gaseous BMe2(Me-amd), name: (N,N'-dimethylacetamidinato)dimethylborane by G0W0@ωB97X-D3(BJ)//ωB97X-D3(BJ) (remark: not checked against measurements) => binding energy of occupied level 24 (counted from the highest, with levels of like energy grouped) 30.1 eV